Computed values

[rev-vdW-DF2//r2SCAN+rVV10] GaN(10-10) with a 1:1 F:Ga and 1:1 H:N top-layer termination, after HF adsorption of 2.0 nm⁻², reaction HF(g) → HF(surface, split or whole), 0.99 nm² cell (remark: not checked against measurements): mean reaction energy between zero coverage and this coverage = -0.50 eV, incremental reaction energy, averaged from 1.0 per nm² up to this coverage = -0.51 eV
[r2SCAN+rVV10] SrZrO3 (perovskite, 8 f.u.) with La-for-Sr substitution (×2) and Sr vacancy (×1), lowest arrangement found, stress-free, space group Pm, pseudocubic axes a ≤ b ≤ c (remark: not checked against measurements; includes local shifts around the defects): mean Zr polar displacement along the a axis = 0.011 Å, average polar displacement of Zr along b = 0.000 Å, mean Zr polar displacement ⟨uc⟩ = 0.013 Å
[r2SCAN on HSE06 geometries] monoclinic ZrO2 (P2_1/c, #14), Tc_Zr center, charge -1, spin 1, about C1 symmetry, nucleus: O with 3 Zr at 2.09 to 2.16 Å, 2.71 Å from the atom with the most spin: oxygen-17 quadrupole coupling constant (QCC) = 1.39 MHz, site spin magnetisation (Voronoi-cell integration) = 0.042 electrons
[RPBE on r2SCAN geometries] Ti2AlC (P63/mmc), Cd on Al's site (remark: not checked against measurements): dissolution energy of Cd with elemental bulk Cd and Al as reference states = 0.93 eV
[hybrid DFT (HSE06)] bixbyite In2O3, N_O–V_In complex, on the In site with 6 O neighbours at a mean 2.19 Å, net spin 1 μB at charge +3 and 0 μB at charge +2 (remark: it has rearranged away from the named sites; one charge is never the lowest (negative U); the same atoms are lower as another defect; such energies were too low in their lab check): Eem^vert (e⁻ capture, initial q = +3) = 1.26 eV
[PBEsol ΔSCF on r2SCAN+rVV10 geometries] distorted form of the adsorbate-free c-TaN(100) surface, N atom (bonded to H, C and N, and to Ta of the surface) of intact adsorbed benzotriazole, coverage 0.65 per nm² (remark: its lab check passed, but had no case like this; the thin slab distorts; the surface is metastable, as it has a lower form; the slab is probably too thin, so it may be 0.4 eV off): N 1s core-level binding energy (CLBE, Fermi-level reference, aligned to one measured peak) = 400.80 eV, nitrogen 1s core-electron binding energy shift (ΔCEBE) from the same level in the substrate = 2.16 eV
[transition-state theory on r2SCAN+rVV10 with RPBE's prefactor] single osmium atom on the (100) face of iron (remark: this method missed its lab check on barriers): site-to-site jump frequency per path along the easiest direction at 25 °C = 1.1e-11 s⁻¹, site-to-site jump frequency per path along the easiest direction at 100 °C = 5.8e-07 s⁻¹, site-to-site jump frequency per path along the easiest direction at 250 °C = 0.13 s⁻¹, site-to-site jump frequency per path along the easiest direction at 400 °C = 120 s⁻¹
[r2SCAN on HSE06 geometries] ZrHfO4 (Pc, #7), Sr_Hf–V_O complex, polar orthorhombic phase, Hf and Zr in alternate (001) planes, charge +1, spin 1/2, on the O site with 2 Hf and 1 Zr at a mean 2.11 Å, about C1 symmetry, nucleus: Sr with 7 O at 2.30 to 2.72 Å, part of the defect, 2.65 Å from the atom with the most spin (remark: this charge is never the stable one; the isotropic part lacks core polarization): isotropic hyperfine interaction constant A_iso for ⁸⁷Sr = -3.60 MHz, dipolar hyperfine coupling constant T of ⁸⁷Sr (A∥ = a_iso + 2T) = -1.73 MHz
[optB88-vdW//rev-vdW-DF2] CH2CCHC(CH2)O* dissociating to CH2CCHCCH2* + O* on Al/Cu-terminated η2-CuAl(001) (b < c < a) (remark: not checked against measurements): reaction energy with each species adsorbed separately = -0.45 eV
[HISS] interstitial hydrogen in amorphous indium lanthanum oxide (In:La = 5:1), Fermi level at the conduction band minimum, against ½H2 (remark: a learned potential made the glass; not checked against measurements): std. dev. of formation energy over sites, q = +1 = 0.36 eV, intersite standard deviation of the energy of formation at charge -1 (hydride centres only at charge -1) = 0.37 eV
[DFT (r2SCAN)] amorphous In-Zn oxide (In:Zn = 1:1), O atom (bonded to 3 In and 1 Zn; 3.68 Å from the defect) at interstitial H (charge -1; as a hydroxyl; nearest metals Zn at 2.4 Å, Zn at 2.5 Å, Zn at 2.8 Å, Zn at 2.8 Å and Zn at 2.8 Å) (remark: not checked against measurements; a learned potential made the glass; it may ionize in a larger cell; metals trap two of the electrons, and in HSE06 such forms are almost never as stable as charge +1; without the cell's charged background, about 0.2 eV higher per unit of positive charge; with the core hole its sign may differ): O 1s BE shift (initial state only) vs. mean O BE of the defect-free film = 0.24 eV, O 1s binding energy shift in the initial-state approximation, relative to the same atom without the defect = -0.29 eV
[DD-PBE0 on HSE06 geometries] m-HfO2, Ba_Hf–Ta_Hf complex, charge -2, spin 1/2, about C1 symmetry, nucleus: O with 1 Hf at 1.99 Å, 1 Ta at 1.99 Å and 1 Ba at 2.55 Å, 1.99 Å from the atom with the most spin: ¹⁷O Fermi contact term = 5.24 MHz, anisotropic ¹⁷O hyperfine coupling constant b (A∥ = a + 2b) = -3.84 MHz, oxygen-17 quadrupole coupling constant (QCC) = -2.20 MHz, site spin magnetisation (Voronoi-cell integration) = 0.042 electrons
[DFT (r2SCAN)] a-InGaO (In:Ga = 1:2), O atom (neighbours Ga at 1.85 Å (which has 4 O), Ga at 1.88 Å (4 O), Ga at 1.97 Å (5 O); 2.89 Å from the defect) at interstitial H (charge -1; as H on metal; nearest metals Ga at 1.7 Å, In at 1.9 Å, Ga at 3.0 Å, Ga at 3.3 Å and In at 3.3 Å) (remark: not checked against measurements; a learned potential made the glass; usually not the lowest form at this charge; without the cell's charged background, about 0.2 eV higher per unit of positive charge; with the core hole its sign may differ): O 1s BE shift (initial state only) vs. mean O BE of the defect-free film = 0.26 eV, O 1s binding energy shift in the initial-state approximation, relative to the same atom without the defect = -0.49 eV
[CCSD(T)//ωB97X-D3(BJ)] the gas-phase dissociation AlMe2(acac) → AlMe2 + acac, acac: acetylacetonato (remark: not checked against measurements): BDE(0 K) = 5.95 eV
[DFT (r2SCAN)] beta-Ga2O3 (C2/m), Na on Ga's site, on the Ga site with 6 O neighbours at a mean 2.00 Å, net spin 1 μB at charge +1 and 0 μB at charge 0 (remark: the spin is unsure; such barriers missed their lab check, and real ones can be far lower): classical barrier to electron trapping by the defect in charge state +1, from configuration-coordinate curves = 1.41 eV
[hybrid DFT (HSE06)] an N vacancy near the interface of SiO2 on Si3N4 (model 2), 1.2 Å into the amorphous Si3N4 from interface 2, at a site bonded to 3 Si (remark: one site in one model; this method missed its lab check): Fermi contact coupling of 29Si at the atom carrying the most spin, charge state 0 = -628.1 MHz